Simulation summary

With PBE0-D3(BJ)/SMD//B3LYP-D4, we obtain for the reaction of the F⁻ anion with Hf(OH)3–OHf(OH)3 (model compound for HfO2) that cleaves the Hf–O linkage in water (microsolvated by 2 extra waters, 1 mol/L etchant, metal binds the entering ligand first) (remark: this method missed its lab check; the change with temperature is unreliable; the metal has fewer neighbors than in many solids, so may react far more easily than its film; the metal may hold too few waters; ωB97M-V's barriers on metals are below measured ones; forms with a further bridge, which can be much lower, were left out) a log10 of the reaction rate per bond in 1/s from the Eyring equation at 80 °C with 1 M etchant of 5.6.

Calculations on a metal with a share of the trapped electrons at interstitial H (charge -1; with two electrons trapped on metals) in amorphous indium gallium zinc oxide with an atomic ratio of In:Ga:Zn = 10:1:1 with HSE06 on r2SCAN geometries (remark: such values missed their lab check, which had only other elements; a learned potential made the glass; most sites may ionize in a larger cell; some sites aren't minima in HSE06; most sites include a lasting rearrangement of the glass; most sites are probably less stable than at charge +1) yield a mean absolute nuclear quadrupole coupling constant C_Q of indium-115 across 43 sites where that atom is indium of 253 MHz, a smallest ¹¹⁵In NMR quadrupolar coupling magnitude C_Q among 43 sites where the atom in question is indium of 98 MHz, a highest absolute value of C_Q(¹¹⁵In) across 43 sites occupied by indium of 546 MHz, a ¹¹⁵In C_Q magnitude std. dev. (1σ, 43 In sites) of 98 MHz, an average absolute ¹¹⁵In quadrupole coupling constant C_Q for the 9 sites where In is bonded to 3 O of 283 MHz and an average absolute ¹¹⁵In quadrupole coupling constant C_Q for the 27 sites where In is bonded to 4 O of 255 MHz.

With G0W0@ωB97X-D3(BJ)//ωB97X-D3(BJ), we obtain for gaseous Zn(OAc)2 (name: bis(acetato)zinc) (remark: not checked against measurements) an electron binding energy of occupied level 2, numbered downward from the highest with degenerate levels taken together of 11.4 eV, an electron binding energy of occupied level 3, numbered downward from the highest with degenerate levels taken together of 11.8 eV, an electron binding energy of occupied level 4, numbered downward from the highest with degenerate levels taken together of 12.9 eV, an electron binding energy of occupied level 5, numbered downward from the highest with degenerate levels taken together of 14.0 eV, an electron binding energy of occupied level 6, numbered downward from the highest with degenerate levels taken together of 14.6 eV and an electron binding energy of occupied level 7, numbered downward from the highest with degenerate levels taken together of 15.8 eV.

Calculations on an In atom (neighbours O at 2.12, 2.17, 2.18, 2.26 and 2.31 Å; H at 1.94 Å; nearest metal Zn at 3.22 Å; 1.94 Å from the defect) at interstitial H (charge -1; as H on metal; nearest metals In at 1.9 Å, In at 2.0 Å, In at 2.9 Å, In at 3.1 Å and In at 3.3 Å) in amorphous In-Zn oxide (In:Zn = 5:1) with LAK on r2SCAN geometries (remark: such values missed their lab check, which had only other elements; a learned potential made the glass; usually not the lowest form at this charge; includes a lasting rearrangement of the glass) yield a C_Q (e²qQ/h) of ¹¹⁵In of 176 MHz and an asymmetry ηQ of the quadrupole coupling tensor of 0.55.

With DFT-LDA, we obtain for antipolar orthorhombic (Pbca) HfO2 with Se on 1.56% of the anion sites (stress-free, Hf32O63Se cell) (remark: not checked against measurements) a total energy relative to the ferroelectric orthorhombic phase (Pca21) of -20.3 meV per formula unit.

Calculations on the gas-phase ion-pair formation e⁻ + InCl2(iPr-amd) → InCl2⁻ + iPr-amd⁺ (rearranged) + e⁻ (iPr-amd: N,N'-diisopropylacetamidinato) with r2SCAN-D4//ωB97X-D3(BJ) (remark: not checked against measurements) yield a thermodynamic threshold (T = 0 K) of 5.91 eV.

Calculations on the band of the Ga-O stretch of OH bonded to Ga (the higher in wavenumber of 2 such; one mode per cell) at the reacting site before the step O-H* + O-AlMe2* → (O)2AlMe* + CH4 (earlier: AlMe3 monomer binds at O-H and loses Me as CH4) on amorphous InGaZnO4 surface model (OH coverage = 6.9 nm⁻²) (1.2 nm² per periodic cell) with rev-vdW-DF2 (remark: not checked against measurements; one small patch, and a learned potential made the glass) yield an IR intensity per cell with the field normal to the surface of 11 km/mol.

Calculations on Si on Hf's site next to W on Hf's site in monoclinic HfO2 (P21/c) (net spin 2 μB at charge 0 and 1 μB at charge -1, in a metastable form at charge -1) with DD-r2SCAN (remark: such values missed their lab check) yield a structural relaxation energy of the q = 0 state from the atomic positions of the q = -1 state of 1.11 eV, a Huang–Rhys factor S for relaxation in charge state 0 from the geometry of charge state -1 of 39, an effective vibrational quantum ħΩ at charge 0 along the generalized coordinate Q between charge states 0 and -1 of 23 meV, a structural relaxation energy of the q = -1 state from the atomic positions of the q = 0 state of 0.86 eV, a Huang–Rhys factor S for relaxation in charge state -1 from the geometry of charge state 0 of 31 and an effective vibrational quantum ħΩ at charge -1 along the generalized coordinate Q between charge states 0 and -1 of 21 meV.

With PBEsol on rescaled r2SCAN geometries, we obtain for an added hydrogen atom in amorphous Ti42C17N41 (in one cell, at the highest saddle of the easiest endless path, with nearby atoms C 1.43, C 1.52, Ti 1.87, Ti 1.95 Å away, without zero-point energy) (remark: not checked against measurements; for H in metallic glasses such barriers are mostly above the measured ones; a learned potential made the glass) a per-atom permeation barrier relative to gaseous H2 of 0.89 eV and a diffusion barrier of 1.46 eV.

With HISS, we obtain for O vacancy near the amorphous SiO2/amorphous InGaZnO4 interface (model 2) (0.5 Å from interface 1 on the amorphous InGaZnO4 side) (remark: one site in one model; one charge is only metastable; includes a wider rearrangement of the stack; the carrier is trapped on other atoms nearby; the same calculation in HSE06 missed its lab check) a thermodynamic transition level ε(0/-1) relative to the valence band maximum of amorphous InGaZnO4 of 5.07 eV.

Calculations on Cu substituting for Pt in PtAl2 (Fm-3m) (rich limits from the elemental reference phases or the onset of spontaneous vacancy formation, neglecting secondary compound phases) with optB86b-vdW on r2SCAN geometries (remark: not checked against measurements) yield a dissolution energy of Cu from bulk Cu (Pt-rich) of 2.06 eV and a dissolution energy of Cu from bulk Cu (Al-rich) of -0.60 eV.

With rev-vdW-DF2, we obtain for MoF5 adsorbed on Mo(110) precovered with 10.7 Si per nm² (1.12 nm² cell) (remark: a ligand has nearly left the adsorbed molecule) a net charge of the adsorbed species by Bader analysis of -1.55 e, a change in work function due to adsorption of 0.32 eV and a top harmonic vibrational frequency of the adsorbed species of 669 cm⁻¹.